| crystal | space group | functional | result |
|---|---|---|---|
| Ti2IBrCl2 | Pmn21 | r²SCAN+U+rVV10 | hole effective mass along the b axis 6.3 m₀; mh* along a 7.8 m₀ |
| CaSn3(P2O7)2 | P21/c | DFT (r2SCAN) | hole band mass in a direction inclined at 3° to [100] 1.4 m₀; hole effective mass along the b axis 1.7 m₀; hole effective mass mh* at 3° from the (001) normal 18 m₀ |
| Tl3PrS3 | P21/m | r²SCAN+rVV10 | mh* along a 0.32 m₀; hole effective mass along the b axis 0.37 m₀ |
| CsNdTa2O7 | P4/mmm | DFT (r2SCAN) | valence-band hole effective mass within the ab plane 1.9 m₀; mh* (∥ c) 33 m₀ |
| phosphorus oxynitride | Cc | DFT (r2SCAN) | valence-band hole effective mass at an angle of 6° to c 1.2 m₀; hole effective mass along the b axis 4.3 m₀; m* of holes at 6° from the normal to (100) 8.2 m₀ |
| Ca2TeO5 | P21/c | DFT (r2SCAN) | hole effective mass along the b axis 3.0 m₀ |
| Zn2Te2O7 | P1 | DFT (r2SCAN) | hole effective mass mh* at 6° to the [1−10] axis 3.1 m₀; hole effective mass mh* at 6° to the [11−1] axis 14 m₀; hole effective mass mh* at 18° to the [111] axis 19 m₀ |
| CsOsCl6 | R-3m | r²SCAN+rVV10 | valence-band hole effective mass within the ab plane 7.3 m₀; mh* (∥ c) 21 m₀ |
| C13H9BF2N2O | Cc | r²SCAN+rVV10 | hole effective mass along the b axis 6.2 m₀; hole effective mass mh* at 7° from the (001) normal 6.5 m₀; hole band mass in a direction inclined at 7° to [100] 9.9 m₀ |
| (NH4)2Zn5(HPO3)6·4H2O | P-1 | r²SCAN+rVV10 | effective hole mass at 17 degrees from the direction perpendicular to the a–c plane 9.6 m₀; valence-band hole effective mass at an angle of 9° to c 16 m₀ |
| K3Sr2NpO6 | C2/m | DFT (r2SCAN) | hole effective mass mh* at 8° to the [10−1] axis 16 m₀; hole effective mass mh* at 5° to the [101] axis 25 m₀ |
| β-Ca3Al2N4 | - | DFT (r2SCAN) | hole effective mass mh* at 9° from the (001) normal 0.46 m₀; hole effective mass along the b axis 2.4 m₀; hole band mass in a direction inclined at 9° to [100] 7.4 m₀ |
| Sr2HfCl8 | C2/m | r²SCAN+rVV10 | valence-band hole effective mass at an angle of 8° to c 1.5 m₀; hole effective mass along the b axis 4.2 m₀; m* of holes at 8° from the normal to (100) 8.4 m₀ |
| LiBa3NbO6 | R-3c | DFT (r2SCAN) | valence-band hole effective mass within the ab plane 6.4 m₀; mh* (∥ c) 2.6 m₀ |
| C15H23NO | C2 | r²SCAN+rVV10 | hole effective mass along the b axis 3.3 m₀; hole band mass in a direction inclined at 2° to [100] 38 m₀ |
| Ba4MnRuO8 | Cmmm | r²SCAN+U | mh* (∥ c) 0.39 m₀; mh* along a 0.39 m₀ |
| C12H15ClN2OS | P-1 | r²SCAN+rVV10 | m* of holes at 6° from the normal to (100) 17 m₀ |
| Cu5Mn2O2(PO4)4 | C2 | r²SCAN+U | hole effective mass along the b axis 0.68 m₀; hole effective mass mh* at 22° from the (001) normal 32 m₀ |
| Sr2CaAsN | Imma | r²SCAN+rVV10 | mh* along a 0.23 m₀; mh* (∥ c) 0.78 m₀; hole effective mass along the b axis 0.87 m₀ |
| potassium ferrite | Pbca | r²SCAN+U | mh* (∥ c) 9.8 m₀; mh* along a 17 m₀ |
| Ta3SBr4Cl3 | P3m1 | r²SCAN+rVV10 | valence-band hole effective mass within the ab plane 7.0 m₀; mh* (∥ c) 11 m₀ |
| KAgB2Br8 | R-3 | r²SCAN+rVV10 | valence-band hole effective mass within the ab plane 2.0 m₀; mh* (∥ c) 9.1 m₀ |
| CaCu2GeS4 | I-42m | DFT (r2SCAN) | valence-band hole effective mass within the ab plane 1.2 m₀; mh* (∥ c) 0.82 m₀ |
| CuAu2F8 | P21/c | DFT (r2SCAN) | hole effective mass along the b axis 7.7 m₀; hole band mass in a direction inclined at 14° to [100] 26 m₀; hole effective mass mh* at 14° from the (001) normal 29 m₀ |
| Na3PuO4(OH)2 | Fdd2 | DFT (r2SCAN) | hole effective mass along the b axis 13 m₀; mh* along a 26 m₀ |
| Cs2Ce2MgSe6 | C2/m | r²SCAN+rVV10 | hole effective mass along the b axis 1.9 m₀; mh* along a 2.2 m₀; mh* (⊥ ab plane) 11 m₀ |
| Zr3Pd4Bi4 | I-42m | DFT (r2SCAN) | valence-band hole effective mass within the ab plane 0.42 m₀; mh* (∥ c) 19 m₀ |
| La4CrOS6 | Cm | DFT (r2SCAN) | valence-band hole effective mass at an angle of 18° to c 1.6 m₀; hole effective mass along the b axis 2.0 m₀; m* of holes at 18° from the normal to (100) 9.1 m₀ |
| La4As2S9 | Pbcn | r²SCAN+rVV10 | mh* (∥ c) 2.0 m₀; mh* along a 2.1 m₀; hole effective mass along the b axis 2.9 m₀ |
| Cs2RbMgI5 | Immm | r²SCAN+rVV10 | hole effective mass along the b axis 0.47 m₀; mh* along a 28 m₀ |
| Na3AgPu2Se6 | C2/m | r²SCAN+rVV10 | hole effective mass along the b axis 1.0 m₀; mh* along a 1.9 m₀; mh* (⊥ ab plane) 31 m₀ |
| KCaCo2Cl8 | P-1 | r²SCAN+U+rVV10 | hole effective mass mh* at 9° to the [11−1] axis 2.9 m₀; effective hole mass at 28 degrees from the direction perpendicular to the a–c plane 6.4 m₀; hole effective mass mh* at 16° to the [1−10] axis 13 m₀ |